Computed values

When a freestanding (111)-oriented monoclinic HfO$_{2}$ (P21/c) thin film with a thickness of 5 cation layers (pristine surface, (1×2) cell) is calculated with r²SCAN+rVV10 (remark: not checked against measurements), the mean cation q$_{Bader}$ (cation layer 1 from the surface, two-face average) is 2.62 e, the mean cation q$_{Bader}$ (cation layer 2 from the surface, two-face average) is 2.65 e and the mean cation q$_{Bader}$ (cation layer 3 from the surface, two-face average) is 2.65 e. We ran r²SCAN+rVV10 on a free-standing (011) film of 8 cation layers cut from polar orthorhombic (Pca21) Hf0.5Zr0.5O2 (polar axis c, Hf and Zr in alternate planes, in-plane lattice relaxed, with areas as cut, with 1 × (OH⁻ added on the positive face and H⁺ added on the negative face) per 37 Å² cell) (remark: not checked against measurements) and found that its average Bader charge per cation in cation layer 1 from the P+ surface is 2.61 e, its average Bader charge per cation in cation layer 2 from the P+ surface is 2.65 e, its average Bader charge per cation in cation layer 3 from the P+ surface is 2.66 e, its average Bader charge per cation in cation layer 4 from the P+ surface is 2.66 e, its average Bader charge per cation in cation layer 5 from the P+ surface is 2.67 e and its average Bader charge per cation in cation layer 6 from the P+ surface is 2.66 e. When a freestanding (011)-oriented monoclinic ZrO$_{2}$ (P21/c) thin film with a thickness of 3 cation layers (clean slab) is calculated with r²SCAN+rVV10 (remark: not checked against measurements), the mean cation Bader charge Q$_{B}$ in cation layer 1 from the higher-vacuum-level side is 2.60 e, the mean cation Bader charge Q$_{B}$ in cation layer 2 from the higher-vacuum-level side is 2.64 e and the mean cation Bader charge Q$_{B}$ in cation layer 3 from the higher-vacuum-level side is 2.57 e.